clean GaN(101̄0), C atom (in CH3; bonded to 3 H, and to Ga of the surface; one of 2 alike) of reacted AlMe3 (split into CH3Al (on Ga and N) and 2 × CH3 (on Ga)), coverage = 1.01/nm2 by r2SCAN on r2SCAN+rVV10 geometries (remark: other products may be lower) => ground-state Bader charge of C -0.43 e, final-state partial charge on C from Bader analysis, including the charge of the core hole -1.23 e, Bader electrons gained by the adsorbate upon core-hole creation (overestimates the charge transfer) 0.37
bare Co(0001), C atom (bonded to H and 2 N; C-N 1.32 to 1.34 Å) of intact adsorbed 1,2,4-triazole, coverage 1.19 per nm² by r2SCAN on r2SCAN+rVV10 geometries => ground-state Bader charge of C 1.07 e, C local magnetic moment (spin part, ground state) -0.01 Bohr magnetons
α-cristobalite SiO2(101) with 4.9 single silanols per nm², C atom (in C12H14Y; bonded to 3 H and C; one of 2 alike) of the adsorbed product of the step O-H* + Y(MeCp)3 → O-Y(MeCp)2* + MeCpH, coverage 0.61 per nm² by r2SCAN on r2SCAN+rVV10 geometries (remark: the product may have lower forms) => ground-state Bader charge of C 0.07 e, final-state partial charge on C from Bader analysis, including the charge of the core hole -1.10 e, Bader electrons gained by the adsorbate upon core-hole creation (overestimates the charge transfer) 0.05, highest minus lowest initial-state C 1s core-level shift (CLS) among like atoms 0.08 eV
pristine copper (111) substrate, C atom (bonded to 2 H and 2 C; one of 2 alike) of intact adsorbed tricarbonyl(1,3-cyclohexadiene)ruthenium, coverage = 1.14/nm2 by r2SCAN on r2SCAN+rVV10 geometries (remark: partly dissociated, with a bond stretched by over 18%; at best metastable, as a reacted form is lower) => ground-state Bader charge of C 0.06 e
pristine β-Si₃N₄(101̄0), C atom (in CH3In; bonded to 3 H and In) of reacted InMe3 (split into CH3In (on N) and 2 × CH3 (on Si)), coverage = 0.76/nm2 by r2SCAN on r2SCAN+rVV10 geometries (remark: other products may be lower) => ground-state Bader charge of C -0.38 e, final-state partial charge on C from Bader analysis, including the charge of the core hole -1.22 e, Bader electrons gained by the adsorbate upon core-hole creation (overestimates the charge transfer) 0.34
clean NiSi(010) (Pnma setting, b the shortest axis), C atom (bonded to 3 H and Si; one of 2 alike) of intact adsorbed SiMe2Cl2, coverage = 0.89/nm2 by r2SCAN on r2SCAN+rVV10 geometries (remark: the thin slab distorts; the surface is metastable, as it has a lower form; at best metastable, as a reacted form is lower) => ground-state Bader charge of C -0.84 e, highest minus lowest initial-state C 1s core-level shift (CLS) among like atoms 0.23 eV
hydroxylated m-HfO₂(1̄11) slab with 2.3 singly coordinated and 2.3 bridge-bonded OH groups per nm² of surface, C atom (in C4H11O3Si; bonded to 2 H, O and C; one of 2 alike) of the adsorbed product of the step O-Si(OEt)3* + H2O → O-Si(OH)(OEt)2* + EtOH (earlier: Si(OEt)4 binds at O-H and loses OEt as EtOH), coverage = 0.76/nm2 by r2SCAN on r2SCAN+rVV10 geometries (remark: the product may have lower forms) => ground-state Bader charge of C 0.46 e, final-state partial charge on C from Bader analysis, including the charge of the core hole -0.58 e, Bader electrons gained by the adsorbate upon core-hole creation (overestimates the charge transfer) 0.15, highest minus lowest initial-state C 1s core-level shift (CLS) among like atoms 0.27 eV
Mo(110)-(2×1) with 0.5 ML of O in threefold hollow sites, C atom (in C13H17HfO; bonded to 3 H and C; 4.8 Å above the adsorbate-free surface's top heavy atom) of reacted Hf(MeCp)2Me(OMe) (split into C13H17HfO (on Mo and O) and CH3 (on Mo)), coverage = 0.55/nm2 by r2SCAN on r2SCAN+rVV10 geometries (remark: other products may be lower) => ground-state Bader charge of C 0.01 e
pristine platinum (111) substrate, C atom (in C6H5CoO; bonded to H, 2 C and Co; one of 5 alike) of the adsorbed product of the step CoCp(CO)2 → Co(C5H5)(CO)* + CO*, coverage = 0.94/nm2 by r2SCAN on r2SCAN+rVV10 geometries (remark: not fully relaxed in its magnetic state; the product may have lower forms) => ground-state Bader charge of C -0.13 e, final-state partial charge on C from Bader analysis, including the charge of the core hole -1.24 e, Bader electrons gained by the adsorbate upon core-hole creation (overestimates the charge transfer) 0.84, highest minus lowest initial-state C 1s core-level shift (CLS) among like atoms 0.15 eV
hydroxylated m-ZrO₂(1̄11) slab with 4.5 bridge-bonded OH per nm² of surface, C atom (bonded to 2 H, C and S) of intact adsorbed HexSH, coverage = 0.75/nm2 by r2SCAN on r2SCAN+rVV10 geometries (remark: at best metastable, as a reacted form is lower) => ground-state Bader charge of C -0.10 e, final-state partial charge on C from Bader analysis, including the charge of the core hole -1.10 e, Bader electrons gained by the adsorbate upon core-hole creation (overestimates the charge transfer) 0.14
clean Ge(100)-p(2×2) with buckled dimers, C atom (bonded to H and 2 C; C-C 1.36 to 1.48 Å) of intact adsorbed Pt(MeCp)Me3, coverage = 0.78/nm2 by r2SCAN on r2SCAN+rVV10 geometries (remark: partly dissociated, with a bond stretched by over 18%; at best metastable, as a reacted form is lower; less sure, as electrons probably drifted into a level that the hole pulls down) => final-state partial charge on C from Bader analysis, including the charge of the core hole -1.21 e, Bader electrons gained by the adsorbate upon core-hole creation (overestimates the charge transfer) 0.31
clean NiAl(110), C atom (in a molecule with no bond to the surface; bonded to 3 C and Pt) of intact adsorbed Pt(MeCp)Me3, coverage = 1.08/nm2 by r2SCAN on r2SCAN+rVV10 geometries (remark: a charge-transfer final state, so the main line may lie higher) => final-state partial charge on C from Bader analysis, including the charge of the core hole -1.21 e, Bader electrons gained by the adsorbate upon core-hole creation (overestimates the charge transfer) 0.45
Si(100)-(2×1), with one H on each dimer atom, C atom (in C7H9Mn; bonded to 2 H and 2 C) of the adsorbed product of the step Si-H* + Mn(EtCp)2 → Si-Mn(EtCp)* + EtCpH, coverage 0.85 per nm² by r2SCAN on r2SCAN+rVV10 geometries (remark: the product may have lower forms) => ground-state Bader charge of C 0.07 e, final-state partial charge on C from Bader analysis, including the charge of the core hole -1.08 e, Bader electrons gained by the adsorbate upon core-hole creation (overestimates the charge transfer) 0.16
hydroxylated α-Al₂O₃(0001) termination with 15.3 μ-OH/nm², C atom (in a molecule with no bond to the surface; bonded to O and Ru; one of 3 alike) of intact adsorbed tricarbonyl(2,3-dimethylbutadiene)ruthenium, coverage = 0.73/nm2 by r2SCAN on r2SCAN+rVV10 geometries => ground-state Bader charge of C 0.98 e, final-state partial charge on C from Bader analysis, including the charge of the core hole 0.43 e, Bader electrons gained by the adsorbate upon core-hole creation (overestimates the charge transfer) 0.06, highest minus lowest initial-state C 1s core-level shift (CLS) among like atoms 0.06 eV
pristine tungsten (110) substrate, C atom (bonded to 3 H and Pt, and to W of the surface) of intact adsorbed Pt(MeCp)Me3, coverage = 0.88/nm2 by r2SCAN on r2SCAN+rVV10 geometries (remark: partly dissociated, with a bond stretched by over 18%; at best metastable, as a reacted form is lower) => ground-state Bader charge of C -0.30 e, final-state partial charge on C from Bader analysis, including the charge of the core hole -1.10 e, Bader electrons gained by the adsorbate upon core-hole creation (overestimates the charge transfer) 0.68
pristine ruthenium (0001) substrate, C atom (in C14H18Ru; bonded to 3 C) of reacted Ru(EtCp)2 (rearranged), coverage = 0.99/nm2 by r2SCAN on r2SCAN+rVV10 geometries (remark: other products may be lower) => ground-state Bader charge of C -0.12 e, final-state partial charge on C from Bader analysis, including the charge of the core hole -1.19 e, Bader electrons gained by the adsorbate upon core-hole creation (overestimates the charge transfer) 0.88